| compound | symmetry | system | theory | remark | principal ⁶⁹Ga hyperfine value (smallest in size) [MHz] | principal ⁶⁹Ga hyperfine value (middle in size) [MHz] | principal ⁶⁹Ga hyperfine value (largest in size) [MHz] |
|---|---|---|---|---|---|---|---|
| wurtzite GaN | P63mc | As on N's site next to Cd on Ga's site, charge 0, spin 1/2, about Cs symmetry, nucleus: Ga with 4 N at 1.91 to 1.97 Å, 3.31 Å from the atom with the most spin | HSE06 | the isotropic part lacks core polarization | -10.1 | -10.9 | -11.1 |
| monoclinic gallium(III) oxide | - | (Vac_{O} + Ca_{Ga}) complex, charge +2, spin 1/2, on the Ga site with 4 O at a mean 1.84 Å and the O site with 3 Ga at a mean 1.91 Å, about C1 symmetry, nucleus: Ga with 4 O at 1.82 to 1.85 Å, 3.33 Å from the atom with the most spin | HSE06 | the isotropic part lacks core polarization | -13.1 | -14.4 | -14.5 |
| zinc-blende GaAs | F-43m | Ta on Ga's site, charge +1, spin 1/2, about D2d symmetry, nucleus: Ga with 4 As at 2.44 to 2.48 Å, 4.05 Å from the atom with the most spin, mean of 8 alike | HSE06 | the isotropic part lacks core polarization | 96.2 | 96.2 | 108 |
| 3C-gallium phosphide | - | (Vac_{Ga} + O_{P}) complex, charge -1, spin 1/2, about C1 symmetry, nucleus: Ga with 4 P at 2.34 to 2.38 Å, 2.34 Å from the atom with the most spin | HSE06 | the isotropic part lacks core polarization | -38.6 | -41.7 | -43.9 |